First-principles data

amorphous oxide of In and Ga in the atomic ratio 1:1, defectless
functional: HSE06 on r2SCAN geometries
remark: such values missed their lab check; a learned potential made the glass
gallium-71 mean absolute C_Q (max of 8 quenched samples): 18.2 MHz
1σ of the mean absolute ⁷¹Ga C_Q over 8 quenched samples: 0.9 MHz

non-crystalline In–Ga–Zn oxide with [In]:[Ga]:[Zn] = 2:3:1, 36 Ga atoms, pristine structure from quench run 3
functional: HSE06 on r2SCAN geometries
remark: such values missed their lab check; a learned potential made the glass
average magnitude of the ⁷¹Ga quadrupole coupling constant C_Q over all Ga atoms: 15.5 MHz
⟨abs(C_Q)⟩ of ⁷¹Ga over the 22 sites with 4 Ga–O bonds each: 16.7 MHz
⟨abs(C_Q)⟩ of ⁷¹Ga over the 14 sites with 5 Ga–O bonds each: 13.7 MHz

non-crystalline In–Ga–Zn oxide with [In]:[Ga]:[Zn] = 1:3:2, 36 Ga atoms, pristine structure from quench run 8
functional: DFT-r2SCAN
remark: such values missed their lab check; a learned potential made the glass
average magnitude of the ⁷¹Ga quadrupole coupling constant C_Q over all Ga atoms: 16.1 MHz
⟨abs(C_Q)⟩ of ⁷¹Ga over the 29 sites with 4 Ga–O bonds each: 16.9 MHz
⟨abs(C_Q)⟩ of ⁷¹Ga over the 7 sites with 5 Ga–O bonds each: 12.8 MHz

non-crystalline In–Ga–Zn oxide with [In]:[Ga]:[Zn] = 1:2:1, 36 Ga atoms, pristine structure from quench run 5
functional: HSE06 on r2SCAN geometries
remark: such values missed their lab check; a learned potential made the glass
average magnitude of the ⁷¹Ga quadrupole coupling constant C_Q over all Ga atoms: 17.8 MHz
⟨abs(C_Q)⟩ of ⁷¹Ga over the 27 sites with 4 Ga–O bonds each: 18.4 MHz
⟨abs(C_Q)⟩ of ⁷¹Ga over the 9 sites with 5 Ga–O bonds each: 15.7 MHz